According to HSE06, rhombohedral ordered SrSe0.5Te0.5 (#160) (remark: doubtful: it includes the strain energy of another functional's geometry) has an energy relative to the R-3m phase of 73.49 meV atom⁻¹.
At the LDA level, hexagonal BSe (#186) (remark: doubtful: it includes the strain energy of another functional's geometry) shows an energy relative to the R-3m phase of 839.8 meV atom⁻¹.
According to LDA, beta-GaS (#194) (input structure in space group P63/mmc) has an energy relative to the R-3m phase of -5.18 meV atom⁻¹.
According to WC, tetragonal CaMgSe2 (#123) (remark: doubtful: it includes the strain energy of another functional's geometry) has an energy relative to the R-3m phase of 37.40 meV atom⁻¹.
At the PET-MAD-S 1.6 (machine-learned potential) level, trigonal ScAuS2 (#156) shows an energy relative to the R-3m phase of 152.3 meV atom⁻¹.
At the LDA (VWN) level, orthorhombic AuAlS2 (#72) (remark: doubtful: it includes the strain energy of another functional's geometry) shows an energy relative to the R-3m phase of 69.63 meV atom⁻¹.
At the SevenNet-l3i5 (machine-learned potential) level, AgRhS2 (R3m) shows an energy relative to the R-3m phase of 30.33 meV atom⁻¹.
At the RPA@r2SCAN level, rhombohedral NaN3 (#166) (input structure in space group R3m) shows an energy relative to the R-3m phase of 0.72 meV atom⁻¹.